First-principles data

ordered Ga$_{0.5}$Al$_{1.5}$AsBi [P3m1, #156] by DFT (LDA) -> density of states N(E) averaged over approximately E$_F$ ± 0.2 eV 0.062 states/eV per atom
Mo2 Ti3 [R$\bar{3}$m, #166], +2% biaxial strain in the (0001) plane by r²SCAN-L -> density of states N(E) averaged over approximately E$_F$ ± 0.2 eV 1.301 states/eV per atom, strain energy per atom 10.62 meV atom⁻¹, ⟨σ$_∥$⟩ (tension positive) 5.487 GPa